r²SCAN predicts that the (01$\bar{1}$2) facet of Fe$_{2}$Co$_{3}$Ga (P$\bar{3}$m1) has a surface energy σ of 2.39 J m⁻². r2SCAN+rVV10 gives the (100) facet of Zr$_{5}$S$_{2}$ (C2/c) a surface energy σ of 1.74 J m⁻². r²SCAN predicts that the (021) facet of orthorhombic Ni$_{3}$Sb (no spin) has a surface energy σ of 1.35 J m⁻². r²SCAN predicts that the (11$\bar{2}$) facet of Zr$_{2}$CuAs (P2$_{1}$/m) has a surface energy σ of 1.55 J m⁻². r2SCAN+rVV10 gives the (100) facet of VCuAl$_{2}$ (P4/mmm) a surface energy σ of 2.17 J m⁻². GGA-PBEsol predicts that the (111) facet of eta-Zr$_{4}$Pd$_{2}$O has a surface energy σ of 1.91 J m⁻². r2SCAN+rVV10 gives the (11-2) surface of HfTi2O6 (C2/m) (remark: perhaps lowered by a distortion) a surface energy σ of 1.22 J m⁻². r²SCAN predicts that the (103) surface of AgCuAl2S4 (I-42m) has a surface energy σ of 0.55 J m⁻².